Calculations on aqueous-phase [Zr(C6H5O7)(OH)2(H2O)2]− (capped octahedral, singlet, ligand bound by 1 alcohol O and 2 carboxyl O, protonated at carboxyl O; ligand, in any protonation state: citrate) with B3LYP-D4/C-PCM with 12 explicit outer waters yield a mean bond length from Zr to the ligand's alcohol O of 2.092 Å, a mean Zr–O_carboxyl distance of 2.231 Å, a d_avg(Zr–OH) of 2.071 Å, a mean Zr–O(water) bond distance of 2.276 Å, a number of solute–outer water hydrogen bonds with the solute as donor of 4 and a number of hydrogen bonds accepted from outer-sphere water molecules of 9.